{"compound": "CH2CH2I adsorbed on Ru(0001) precovered with 5.9 CH3 per nm²", "system": "1.02 nm² cell", "method": "rev-vdW-DF2", "remark": "an adsorbed state may be short-lived", "shortest C-Ru distance (adsorbate C, surface Ru) [Å]": 2.19, "shortest I-Ru distance (adsorbate I, surface Ru) [Å]": 2.66, "longest C-H bond length in the adsorbate [Å]": 1.14, "C–C bond distance in the adsorbate [Å]": 1.50, "intra-adsorbate C–I bond length [Å]": 2.25}
{"compound": "bare Cu(111)", "system": "(cyclopentadienyl)tris(dimethylamido)hafnium adsorbed on a full inhibitor layer of pyridine (bound by pyridine → C5H4N* + ½ H2; 4.7 per nm²), 1.48 nm² cell, gas at 10 Pa", "method": "transition-state theory on r2SCAN+rVV10", "remark": "not checked against measurements; with estimated vibrations", "log10 θ_eq of the intact molecule at 250 °C, neglecting reactions": -9.9}
{"compound": "amorphous TiO2 with 4.1 OH per nm²", "system": "reaction O-H* + Ru(EtCp)2 → O-Ru(EtCp)* + EtCpH (Ru(EtCp)2 = bis(ethylcyclopentadienyl)ruthenium) at a full inhibitor layer of (dimethylamino)trimethylsilane (bound by SiMe3(NMe2) + H* → SiC3H9* + C2H7N; 3.4 per nm²), less one molecule per cell,, 1.46 nm² cell, gas at 10 Pa", "method": "transition-state theory on r2SCAN+rVV10", "remark": "not checked against measurements; one patch of a glass that a learned potential made; with estimated vibrations", "log10 k in s⁻¹ for the product desorption step at 250 °C": 7.1, "log10 of the reactive sticking coefficient at 250 °C": -16.9}
{"compound": "the gas-phase reaction SiCl3(CH2CH2CH3) + SiH(OSiH3)3 → Si(OSiH3)3(SiCl2(CH2CH2CH3)) + HCl", "system": "second reactant: a molecular model of a hydride; surface modeled: silica", "method": "ωB97M-V//ωB97X-D3(BJ)", "remark": "not checked against measurements", "Δ‡H at 298 K (singlet PES, referenced to separated reactants) [kJ mol⁻¹]": 238.2}